Simulation summary

r2SCAN gives an In atom (bonded to 4 O; to 5 O without the defect; 3.29 Å from the defect) at interstitial H (charge -1; as H on metal; nearest metals Zn at 1.6 Å, Zn at 1.7 Å, In at 3.2 Å, In at 3.2 Å and Ga at 3.3 Å) in InGaZnO₄ in the amorphous phase (remark: not checked against measurements; a learned potential made the glass; usually not the lowest form at this charge; without the cell's charged background, about 0.2 eV higher per unit of positive charge; with the core hole its sign may differ) an initial-state In 1s core-level shift (CLS) from the mean In binding energy in the defect-free film of -0.15 eV and a change in the atom's initial-state In 1s binding energy on introducing the defect of 0.18 eV.
RPBE//r2SCAN+rVV10 predicts that the reaction Si-H* + SiH3(NSi2H6) → Si-SiH3* + disilazane (ligand exchange on a hydrogen-ended surface) on Si(100)-2×1 slab with the dangling bond of every dimer atom saturated by one H (calculated in a cell of 1.18 square nanometers) (remark: not checked against measurements) has an initial-state adsorption energy ΔE_ads (negative if energetically favourable) of 0.35 eV, a ΔE_rxn (separated reactants → separated products) of 0.20 eV, an energy change on going from infinitely separated reactants to surface-bound products, before any desorb of 0.46 eV and an energy cost of releasing the product molecule from the surface into the gas phase of -0.26 eV.
harmonic transition-state theory on rev-vdW-DF2 predicts that the reaction Ru(chd)(CO)3* → Ru(chd)(CO)2* + CO* on Ru/Si-terminated CsCl-type RuSi(110) (chd: 1,3-cyclohexadiene) (remark: this method missed its lab check on barriers; DFT didn't follow the whole path; the saddle is mainly another motion than the bond's breaking) has a decadic logarithm of the forward rate coefficient in s⁻¹ at 200 °C of 9.2, a decadic logarithm of the forward rate coefficient in s⁻¹ at 300 °C of 9.7, a decadic logarithm of the forward rate coefficient in s⁻¹ at 400 °C of 10.0, a log10 of the reverse reaction rate per site in s⁻¹ at unit coverages and 300 °C of -10.1 and a reactive sticking coefficient at 300 °C (log10) of -2.6.
r2SCAN+rVV10 predicts that the etch step (*O)SiF3 + H2S(g) → *OH + SiF3(SH)(g) (H2S breaking the last Si-O back bond; once the site has reacted with 2 HF) on amorphous SiO2 with 4.1 OH per nm² (at the Si that starts bonded to F at 1.56, F at 1.57, F at 1.57 and O at 1.60 Å, whose 1.60 Å bond breaks, 1.45 nm² cell) (remark: one patch of a glass that a learned potential made; one site of one small amorphous model; the surface is metastable, as it has a lower form) has a vacuum-aligned HOMO level of the starting slab of -8.19 eV, a vacuum-aligned LUMO level of the starting slab of -1.76 eV, a top of the slab's occupied states relative to vacuum at the end of the step, with any evolved gas removed of -8.16 eV and a lowest unoccupied eigenvalue of the reacted slab, referenced to the vacuum level, with no gas-phase products present of -1.77 eV.
r2SCAN+rVV10 gives a free-standing (-101) film of 8 cation layers cut from monoclinic (P21/c) HfO2 (with 3 H2O taken up on each face per 35 Å² cell) (remark: not checked against measurements; sensitive to the arrangement of H) a mean bond length of oxygen with 3 cation neighbours on the face of higher vacuum level E_vac of 2.10 Å, an average Bader charge of O bonded to 3 cations at the surface with the higher vacuum level of -1.30 e, a mean d(cation–OH) for OH bonded to 1 cation on the face with higher E_vac of 2.11 Å, an avg. Bader charge of 1-fold cation-coordinated OH on the slab face with higher E_vac of -0.69 e, an average bond length d of OH with 2 cation neighbors on the higher-vacuum-level side of 2.15 Å and a mean net charge per OH from Bader analysis (bound to 2 cations, higher-vacuum-level face) of -0.68 e.
a mean-field microkinetic model on r2SCAN+rVV10//rev-vdW-DF2 (worse than guessing on published processes) gives NH₃-based thermal ALD of rhodium from [Rh(η⁵-C5H5)(1,5-COD)] on Rh(111) (doses: 10 Pa for 2 s then 100 Pa for 10 s, with 5 s purges, cod: 1,5-cyclooctadiene) (remark: this model missed its lab check; the model has no sink for the precursor's carbon, so any that stays limits growth; the slab's lower magnetic state isn't used; no growth of Rh, with solid C favoured; that may be false, as this functional puts deposition too far uphill) a net Rh loading per cycle at T = 100 °C of 0.00 atoms/nm², a net Rh loading per cycle at T = 200 °C of 0.00 atoms/nm² and a net Rh loading per cycle at T = 300 °C of 0.00 atoms/nm².
CCSD(T)//ωB97X-D3(BJ) gives the gas-phase dissociative ionization e⁻ + Ga(NMe2)2 → Ga(NMe2) + NMe2⁺ + 2 e⁻ (remark: not checked against measurements; a ground state's spin is unsure; the ion is taken intact, though it has a lower isomer) a thermodynamic threshold energy at 0 K of 10.04 eV.
r2SCAN+rVV10 gives an unsupported 5-cation-layer slab model of the brookite TiO₂ (111) surface (orientation given in the axes of a 9.2 × 5.4 × 5.1 Å cell, both faces clean) (remark: not checked against measurements) a surface stress f_xx (x along the 7.47 Å cell edge, tensile > 0) of 0.74 N/m, a surface stress f_⊥ (perpendicular to the 7.47 Å cell edge, positive for tension) of -0.34 N/m and a magnitude of the surface shear stress along the 7.47 Å cell edge of 0.22 N/m.